TlInTe5 (C2) | PBE+D3(BJ) | energy relative to the I-4 ordering with 100% unlike pairs -0.828 meV per atom